Calculated properties

TaVMoRu (space group P4mm) / HSE06 (remark: doubtful: the average over energy may be far from the value at the Fermi level itself, and can even change the other way) / density of states within about 0.4 eV of the Fermi level 0.300 states/eV per atom
Ni₂In₃ (space group P3̄m1), tantalum-for-indium substitution (Ta_In) (6-fold site), 1 in 18 / PBEsol / density of states within about 0.4 eV of the Fermi level 0.382 states/eV per atom
rock-salt InP (space group Fm3̄m), magnesium-for-indium substitution (Mg_In), 1 in 16 / HSE06 / density of states within about 0.4 eV of the Fermi level 0.430 states/eV per atom
VCrB₂ (space group Amm2), neutral boron vacancy (Vac_B) (site 2 of 2), 28-atom cell / r²SCAN / density of states within about 0.4 eV of the Fermi level 0.451 states/eV per atom
FeCo₇Ni₂ (space group P3m1), ruthenium-for-cobalt substitution (Ru_Co) (site 2 of 7), 14.3% Ru / LDA / density of states within about 0.4 eV of the Fermi level 1.268 states/eV per atom / spin polarisation near the Fermi level -29.01 % / net spin moment of the cell 12.35 μB / largest spin moment on one atom 2.300 μB
Hf₃Au₂CuAl₃ (space group P31m), neutral aluminum on the hafnium site (Al_Hf), 27-atom cell / LDA / density of states within about 0.4 eV of the Fermi level 0.464 states/eV per atom
NbW2C3 (space group P-6m2), B substituting for C (next to 6 W), 1 in 12 / HSE06 / density of states within about 0.4 eV of the Fermi level 0.347 states/eV per atom
NiPt (space group Pmc2₁), palladium-for-nickel substitution (Pd_Ni) (next to 6 Ni and 6 Pt), 1 in 12 / HSE06 / density of states within about 0.4 eV of the Fermi level 0.354 states/eV per atom / spin polarisation near the Fermi level -28.40 % / net spin moment of the cell 17.35 μB / largest spin moment on one atom 1.391 μB
ordered YTe₀.₅S₀.₅ (space group R3m) / r²SCAN (remark: doubtful: the average over energy may be far from the value at the Fermi level itself, and can even change the other way) / density of states within about 0.4 eV of the Fermi level 0.293 states/eV per atom
Ti3AlC (space group Pm-3m), O substituting for C, 1 in 8 / LDA / density of states within about 0.4 eV of the Fermi level 0.791 states/eV per atom
Sr₈ZnAg (space group Cmmm) / LDA / density of states within about 0.4 eV of the Fermi level 1.119 states/eV per atom
VSn₂NbS₈ (space group P2/m), selenium-for-sulfur substitution (Se_S) (site 2 of 4), 1 in 16 / r2SCAN+D3(BJ) / density of states within about 0.4 eV of the Fermi level 0.179 states/eV per atom / spin polarisation near the Fermi level 77.68 % / net spin moment of the cell 3.998 μB / largest spin moment on one atom 1.624 μB
Ti3ZnN (space group P63/mmc), neutral H interstitial, 30-atom cell / PBEsol / density of states within about 0.4 eV of the Fermi level 0.451 states/eV per atom
Ba₃Ru₂BiO₉ (space group P3̄m1), nitrogen-for-oxygen substitution (N_O) (next to 1 Ru), 1 in 18 / WC / density of states within about 0.4 eV of the Fermi level 0.565 states/eV per atom
D022 NbAl₃ (space group I4/mmm), cadmium-for-niobium substitution (Cd_Nb), 20% Cd / optB86b-vdW / density of states within about 0.4 eV of the Fermi level 0.347 states/eV per atom
Ta₅Mo₄ (space group P3̄m1), tungsten-for-molybdenum substitution (W_Mo) (next to 8 Ta), 1 in 16 / HSE06 / density of states within about 0.4 eV of the Fermi level 0.664 states/eV per atom